CuAu-ordered AlGaAs2 (#115); PBE; a: 4.062 Å; c-axis length: 5.736 Å; density ρ: 4.325 g/cm^3; average nearest-neighbor distance ⟨dNN⟩: 2.484 Å
CoCuAl (#156); PBEsol; a: 2.623 Å; c-axis length: 6.006 Å; density ρ: 6.937 g/cm^3; average nearest-neighbor distance ⟨dNN⟩: 2.465 Å